DFT results

We ran r²SCAN+rVV10 on the band of the O-H stretch of weakly hydrogen-bonded OH bonded to two Zr (one mode per cell) at the reacting site after the step O-H* + HfCl4 → O-HfCl3* + HCl on hydroxylated m-ZrO2(-111) (4.5 μ-OH per nm²) (1.3 nm² supercell) (remark: the product may have lower forms) and found that its d(H···O) is 2.38 Å.